Calculated properties

Formula & Space group & Method & Result \\
\hline
BaW$_2$O$_6$(TeO$_3$) & Pnma & r²SCAN+SOC & r²SCAN bandgap including SOC 3.24 eV \\
Ni$_3$Bi$_2$ & P-3m1 & r²SCAN+rVV10 & imaginary part of the interband dielectric function at 0.5 eV 76; imaginary part of the interband dielectric function at 0.75 eV 42; imaginary part of the interband dielectric function at 1 eV 36; imaginary part of the interband dielectric function at 1.25 eV 25; imaginary part of the interband dielectric function at 1.5 eV 19; imaginary part of the interband dielectric function at 2 eV 15 \\
Nb$_4$Rh$_5$In & P4/mmm & DFT-r2SCAN & L* 83; CIELAB red-green coordinate a* -1; CIELAB b* (+ yellow, − blue) 4; chroma in the CIE L*a*b* colour space 4 \\
Y$_2$AuAl & P4/mmm & DFT-r2SCAN & average interband ε₂ between 800 and 2500 nm 19 \\
Sc$_4$MgSnC$_2$ & P-6m2 & DFT-r2SCAN & magnesium electric field gradient (V$_{zz}$) -1.25 ×10²¹ V/m²; asymmetry parameter η of the Mg EFG tensor 0.00; Mg NQCC (absolute value) 5.99 MHz; frequency of the uppermost Mg NQR line 1.80 MHz; tin electric field gradient (V$_{zz}$) -36.7 ×10²¹ V/m²; asymmetry parameter η of the Sn EFG tensor 0.00 \\
Tl$_2$HfI$_4$Br$_2$ & C2/m & DFT-HSE06 & calculated lowest direct bandgap 2.95 eV; calculated E$_{gap}$ with SO coupling 2.81 eV; calculated minimum direct band gap with spin-orbit coupling 2.84 eV \\
YMg2Cu2 & I4/mmm & DFT-r2SCAN & elastic stiffness C11 79.7 GPa; elastic stiffness C12 63.2 GPa; elastic stiffness C13 52.2 GPa; elastic stiffness C33 110 GPa; elastic stiffness C44 31.2 GPa; elastic stiffness C66 46.0 GPa \\
Tl$_2$PbPuF$_8$ & Pmmm & DFT-r2SCAN & energy offset ΔE to the next same-spin valence band 0.01 eV \\
RhCuSn4 & I41/amd & DFT-r2SCAN & 5p-projected electron count per Sn site in the occupied bands 2.6; mean energy of the filled tin 5p states measured from the Fermi level -3.75 eV \\
K$_4$InPu$_3$O$_{12}$ & P-1 & r²SCAN+U & 6d-projected electron count per Pu site in the occupied bands 1.6; Pu 6d-band center vs. VBM (occupied states) -3.40 eV; 5f-projected electron count per Pu site in the occupied bands 4.7; Pu 5f-band center vs. VBM (occupied states) -1.93 eV; 2p-projected electron count per O site in the occupied bands 4.6; O 2p-band center vs. VBM (occupied states) -2.42 eV \\
La4Ru3C5 & C2/m & DFT-r2SCAN & g(E$_F$) 0.44 per eV per atom \\
RbLaVS4 & P-1 & r²SCAN+rVV10 & electron effective mass at 17° from [110] 2.6 m_e; electron effective mass at 19° from [1−10] 4.5 m_e; electron effective mass along a direction 10° from the reciprocal axis c* 13 m_e \\
La$_2$MgIr$_2$ & C2/c & DFT-r2SCAN & atomic volume 23.4 Å³ per atom \\
TcBr3 & P63/mcm & r²SCAN+rVV10 & pressure derivative of the band gap -41.8 meV/GPa; calculated volumetric deformation potential of the energy gap 0.63 eV; calculated direct band gap deformation potential ∂E$_g$,dir/∂ln V 0.78 eV; normalized volume derivative of the magnetic moment, (V/M)(dM/dV) 0.23; incompressibility K 15.2 GPa \\
Rb$_2$Zn$_2$TeO$_6$ & C2/m & DFT-r2SCAN & conduction-band density-of-states effective mass 0.40 m_e; N$_c$ at 300 K 6.4e+18 per cm³; energy offset of the second conduction band from the first 2.66 eV; valence-band hole effective mass 3.4 m_e; hole density-of-states effective mass 8.2 m_e; effective valence band density of states (300 K) 5.9e+20 per cm³ \\
Fe$_2$AuAl & I4/mmm & DFT-HSE06 & calculated band gap E$_g$ 0.00 eV \\
Y3Au4Ge4 & Immm & DFT-r2SCAN & Re ε$_r$ at 633 nm wavelength 9.6; imaginary permittivity ε″ at 633 nm 21 \\
C$_8$H$_{14}$N$_4$OS & P-1 & r²SCAN+rVV10 & energy separation between the two highest valence bands 0.01 eV \\
FePd$_{12}$Cu$_3$ & P4/mmm & DFT-r2SCAN & E$_{form}$ -0.09 eV per atom \\
Ba$_2$SrSbO$_6$ & R-3 & DFT-r2SCAN & maximum ρλ over the transport axes 64.5 ×10⁻¹⁶ Ω m²; spin polarization P of the electric current -100 % \\
LaCu$_9$Al$_2$ & I4$_1$/amd & DFT-r2SCAN & width of the energy range where the principal components of Re ε differ in sign 0.00 eV; average interband ε₂ between 800 and 2500 nm 52 \\
Zr6ZnGa & P4/mmm & DFT-r2SCAN & E$_{form}$ -0.24 eV per atom \\
ScCuAuZn & F-43m & DFT-r2SCAN & scandium 3d density of states at the Fermi energy per eV per scandium atom 1.08; copper 3d density of states at the Fermi energy per eV per copper atom 0.11; gold 5d density of states at the Fermi energy per eV per gold atom 0.082; zinc 3d density of states at the Fermi energy per eV per zinc atom 0.009 \\
Gd$_2$Fe$_2$I & P6$_3$/mmc & DFT-r2SCAN & unscreened Drude ħω_p 2.52 eV; lowest of the three principal unscreened plasma energies 1.01 eV; lowest volume plasmon energy E$_p$ 14.37 eV; percentage of solar radiation absorbed by an opaque slab 60 %; visible light transmittance of a 10 nm film 34 %; width of the energy range where the principal components of Re ε differ in sign 0.18 eV \\